Simulation summary

When the Mn_n cluster (n = 5) on a clean wurtzite ZnO(10-10) slab (unreacted with the surface) is calculated with rev-vdW-DF2 (remark: the same calculation in r2SCAN+rVV10 missed its lab check; the flat form isn't level), the energy difference between heaped or upright and flat-lying structures (former minus latter) is 0.32 eV.
When a 6-atom zinc cluster supported on β-Si3N4(10-10) bearing 4.5 NH2 and 4.5 NH per square nanometre (unreacted with the surface) is calculated with HSE06+D3(BJ)//r²SCAN+rVV10 (remark: the same calculation in r2SCAN+rVV10 missed its lab check; a lower structure may have been missed; the flat form may be barely stable, or a saddle), the energy difference between heaped or upright and flat-lying structures (former minus latter) is -1.06 eV.
We ran rev-vdW-DF2 on a 3-atom Fe cluster on monolayer MoSe2 (unreacted with the surface) (remark: the same calculation in r2SCAN+rVV10 missed its lab check; rests on an intact structure that is metastable against reacting with the surface; the flat form isn't level) and found that its energy difference between heaped or upright and flat-lying structures (former minus latter) is -0.10 eV.
When a 3-atom Al cluster on monolayer 1T-SnS2 (unreacted with the surface) is calculated with r²SCAN+rVV10 (remark: this method missed its lab check; rests on an intact structure that is metastable against reacting with the surface; the flat form isn't level), the energy difference between heaped or upright and flat-lying structures (former minus latter) is -0.48 eV.
When monolayer MoTe2 with an adsorbed Fe_2 cluster (unreacted with the surface) is calculated with PBEsol (remark: the same calculation in r2SCAN+rVV10 missed its lab check; an atom lies within the surface; rests on an intact structure that is metastable against reacting with the surface), the energy difference between heaped or upright and flat-lying structures (former minus latter) is -1.24 eV.
We ran rev-vdW-DF2 on Bi_2 on clean rutile TiO2(110) (unreacted with the surface) (remark: the same calculation in r2SCAN+rVV10 missed its lab check; depends on the slab's thickness) and found that its energy difference between heaped or upright and flat-lying structures (former minus latter) is 0.50 eV.
When an adsorbed silver cluster of 3 atoms on clean RuO2(110) (unreacted with the surface) is calculated with PBEsol (remark: the same calculation in r2SCAN+rVV10 missed its lab check; the slab's magnetism may be an artefact), the energy difference between heaped or upright and flat-lying structures (former minus latter) is 0.16 eV.
When Mo6 cluster adsorbed on clean alpha-MoO3(010) (unreacted with the surface) is calculated with rev-vdW-DF2 (remark: the same calculation in r2SCAN+rVV10 missed its lab check; an atom lies within the surface; a larger cell may hold a lower, longer shape), the energy difference between heaped or upright and flat-lying structures (former minus latter) is -0.36 eV.
We ran rev-vdW-DF2 on a 2-atom Ir cluster on bare monoclinic ZrO2(-111) (unreacted with the surface) (remark: the same calculation in r2SCAN+rVV10 missed its lab check; rests on an intact structure that is metastable against reacting with the surface; the heaped form may be barely stable, or a saddle) and found that its energy difference between heaped or upright and flat-lying structures (former minus latter) is 1.74 eV.
We ran r²SCAN+rVV10 on Zn2/Rh(111) (unreacted with the surface) (remark: this method missed its lab check; the slab's magnetism may be an artefact) and found that its energy difference between heaped or upright and flat-lying structures (former minus latter) is 1.52 eV.
We ran r²SCAN+rVV10 on a 5-atom In cluster on Pt(111) (unreacted with the surface) (remark: this method missed its lab check; a larger cell may hold a lower, longer shape; the program warned about an electronic state; the heaped form may be barely stable, or a saddle) and found that its energy difference between heaped or upright and flat-lying structures (former minus latter) is 1.39 eV.
When an adsorbed rhenium cluster of 6 atoms on clean GaN(10-10) (unreacted with the surface) is calculated with r²SCAN+rVV10 (remark: this method missed its lab check; a larger cell may hold a lower, longer shape; rests on an intact structure that is metastable against reacting with the surface; the flat form isn't level), the energy difference between heaped or upright and flat-lying structures (former minus latter) is 0.78 eV.
When Pd4/Ir(111) (unreacted with the surface) is calculated with r²SCAN+rVV10 (remark: this method missed its lab check), the energy difference between heaped or upright and flat-lying structures (former minus latter) is 1.57 eV.
We ran RPBE on Sb6/Al(111) (unreacted with the surface) (remark: the same calculation in r2SCAN+rVV10 missed its lab check) and found that its energy difference between heaped or upright and flat-lying structures (former minus latter) is 0.47 eV.
When a 2-atom Zn cluster on Mo(110) (unreacted with the surface) is calculated with PBEsol (remark: the same calculation in r2SCAN+rVV10 missed its lab check), the energy difference between heaped or upright and flat-lying structures (former minus latter) is 1.44 eV.